Simulation summary

crystal  symmetry  case  theory  remark  result
rutile GeO2  -  germanium-site yttrium, net spin 1 μB at charge 0 and 0 μB at charge -1  HISS  such values missed their lab check  effective phonon energy (charge 0, along the 0/-1 configuration coordinate) 30 meV; relaxation energy (charge -1, from the geometry of charge 0) 1.59 eV; Huang Rhys factor (charge -1, from the geometry of charge 0) 41; effective phonon energy (charge -1, along the 0/-1 configuration coordinate) 34 meV; emission width at 0 K (electron capture at charge 0) 0.62 eV
ordered Hf0.5Zr0.5O2  No. 7  hafnium-site zinc, net spin 1 μB at charge -1 and 0 μB at charge -2  DFT (r2SCAN)  one charge is never the lowest (negative U); such values missed their lab check  effective phonon energy (charge -1, along the -1/-2 configuration coordinate) 27 meV; relaxation energy (charge -2, from the geometry of charge -1) 1.06 eV; Huang Rhys factor (charge -2, from the geometry of charge -1) 24; effective phonon energy (charge -2, along the -1/-2 configuration coordinate) 37 meV; emission width at 0 K (electron capture at charge -1) 0.55 eV
monoclinic ZrO2  No. 14  zirconium-site iron, net spin 4 μB at charge 0 and 5 μB at charge -1  DFT (r2SCAN)  the spin is unsure; such values missed their lab check  effective phonon energy (charge 0, along the 0/-1 configuration coordinate) 34 meV; relaxation energy (charge -1, from the geometry of charge 0) 1.15 eV; Huang Rhys factor (charge -1, from the geometry of charge 0) 30; effective phonon energy (charge -1, along the 0/-1 configuration coordinate) 33 meV; emission width at 0 K (electron capture at charge 0) 0.58 eV
anatase TiO2  No. 141  titanium-site tin, net spin 1 μB at charge +1 and 0 μB at charge 0  DD-r²SCAN  such values missed their lab check  effective phonon energy (charge +1, along the +1/0 configuration coordinate) 39 meV; relaxation energy (charge 0, from the geometry of charge +1) 1.35 eV; Huang Rhys factor (charge 0, from the geometry of charge +1) 29; effective phonon energy (charge 0, along the +1/0 configuration coordinate) 42 meV; emission width at 0 K (electron capture at charge +1) 0.61 eV
β-Si3N4  -  defect pair of silicon-site boron and silicon-site carbon, net spin 1 μB at charge 0 and 0 μB at charge -1, in a metastable form at charge 0  hybrid DFT (HSE06)  the pair isn't bound at some charges; such values missed their lab check  effective phonon energy (charge 0, along the 0/-1 configuration coordinate) 59 meV; relaxation energy (charge -1, from the geometry of charge 0) 0.89 eV; Huang Rhys factor (charge -1, from the geometry of charge 0) 11; effective phonon energy (charge -1, along the 0/-1 configuration coordinate) 71 meV; emission width at 0 K (electron capture at charge 0) 0.66 eV
HfO2  Pca21  Mg on Hf's site, net spin 1 μB at charge -1 and 0 μB at charge -2  DFT (r2SCAN)  one charge is never the lowest (negative U); such values missed their lab check  effective phonon energy (charge -1, along the -1/-2 configuration coordinate) 27 meV; relaxation energy (charge -2, from the geometry of charge -1) 1.18 eV; Huang Rhys factor (charge -2, from the geometry of charge -1) 30; effective phonon energy (charge -2, along the -1/-2 configuration coordinate) 34 meV; emission width at 0 K (electron capture at charge -1) 0.55 eV